Calculated properties

Formula & Symmetry & System & Theory & Remark & Total spin moment m$_{s}$ of the cell [μ_B] \\
\hline
TiCo4Al & F-43m & Pb substituting for Al, 1 in 4 & LDA & doubtful & 0.001 \\